| Crystal | Case | Theory | Remark | Static dielectric constant |
|---|---|---|---|---|
| O1-nickel dioxide | (0001) biaxial strain, ε = -0.75% | PBE+D3(BJ) | doubtful | 15.1 |